First-principles data

Q: What does rMS-RPBEl give for Cu2AgInTiSe4 (P-42m) (remark: doubtful: the cell and its end members may not have kept one structure)?
A: The alloy formation enthalpy from the P-43m parent compounds Ag3InTiSe4 and Cu3InTiSe4 is -20.50 meV atom⁻¹.